Computed values

Q: What does r2SCAN give for TiRhPdCu in Pmmm, #47?
A: The cell volume per atom is 13.7 A^3/atom.

Task: estimate the PET-MAD-S 1.6 (machine-learned potential) result for Be3CdSe2Te2 in R3m, #160.
Answer: bulk modulus 56 GPa

Task: estimate the SevenNet-l3i5 (machine-learned potential) result for YAgS2 in P2/m, #10.
Answer: ΔH_f -1.34 eV per atom

Q: What does r2SCAN give for InGaAl2Sb4 in P-4m2?
A: The theoretical minimum vertical band gap is 0.841 eV.